Computed values

Q: What does DFT (r2SCAN) give for Ta3SiC in Cmcm?
A: The E_form is -0.67 eV per atom.

Task: estimate the DFT (r2SCAN) result for Zr3IrN in Cmcm.
Answer: E_form -1.27 eV per atom

Q: What does r2SCAN+rVV10 give for CoSb3C8N8H20F24 in P1?
A: The E_form is -1.19 eV per atom.

Q: What does HSE06+D3 give for KMgP in P4/nmm?
A: The E_form is -0.81 eV per atom.

Task: estimate the r2SCAN+rVV10 result for Lu6UO12 in R-3.
Answer: E_form -3.85 eV per atom

Task: estimate the DFT (r2SCAN) result for PrPd2In in P63/mmc.
Answer: E_form -0.83 eV per atom

Task: estimate the hybrid DFT (HSE06) result for Li2Al2SiO6 in Cc.
Answer: E_form -2.75 eV per atom

Q: What does DFT (r2SCAN) give for NaRe2O6 in Fm-3m?
A: The E_form is -1.84 eV per atom.